4H-SiC:Al ([Al] = 10^19.95 cm⁻³, growth temperature 1900 °C, anion share 0.5)
functional: r²SCAN
log10 of the holes per cm³: 19.32
acceptor level: 0.160 eV
log10 of the solubility per cm³: 20.30
supersaturation: -0.339 eV

TlBi(PO<sub>4</sub>)<sub>2</sub> (I-4, No. 82)
functional: r²SCAN+rVV10
magnetic moment: 0.00 μB per atom

BiCdSe<sub>2</sub>Br (Pnma, No. 62)
functional: HSE06+D3
calculated least direct gap: 2.29 eV
density: 7.15 g/cm³
energy above competing phases: -12 meV/atom

NaHf<sub>3</sub>Pd<sub>5</sub> (I4mm, No. 107)
functional: r²SCAN+rVV10
density: 11.02 g/cm³
energy above competing phases: 104 meV/atom
cohesive energy: 5.43 eV/atom
states at Fermi level: 0.59 per eV per atom

Ga-doped Ge (10^20.08 cm⁻³) grown at 825 °C
functional: HSE (25% exact exchange in Si, 33% in Ge) defect energies in mass action
remark: an upper limit
log10 of the compensating charge per cm³: 12

ordered Hg<sub>0.5</sub>Zn<sub>0.5</sub> (R-3m, No. 166)
functional: r²SCAN+rVV10
formation energy: 0.11 eV per atom

Rb<sub>2</sub>PdS<sub>2</sub> (Immm, No. 71)
functional: r²SCAN+rVV10
volume: 25.9 Å³ per atom

tantalum-doped MoS<sub>2</sub> containing 10 mol% WS<sub>2</sub>, with a dopant concentration of 10^20.2 cm⁻³, after growth in 10^−2 bar of hydrogen at 1100 °C and anion share 0.75 followed by annealing at 500 °C
functional: HSE06 defect energies with mass action
remark: hydrogen from H2 or its compound with the anion, whichever gives it the lower chemical potential
log10 of the holes per cm³: 19.25
log10 of the solubility per cm³: 20.78
supersaturation: -0.569 eV

PbSbO<sub>3</sub>Cl (R-3, No. 148)
functional: HSE06+D3
magnetic moment: 0.00 μB per atom

Pb2HgO2I2 (C2/m), (001) surface
functional: band alignment in G0W0 (on r²SCAN's bands)
ionisation energy by G0W0 at the most stable face: 6.82 eV
electron affinity by G0W0: 3.83 eV

BiCd2O2(PO4) (Cmc21)
functional: DFT-r2SCAN
density: 6.85 g/cm³
energy above competing phases: -20 meV/atom
cohesive energy: 4.29 eV/atom

C-face 3C-SiC(111) terminated with 2/3 ML CN and 1/3 ML P under −2.5% strain
functional: LDA
grafting energy: 0.304 eV per site
ionisation potential: 10.2 eV
electron affinity: 9.05 eV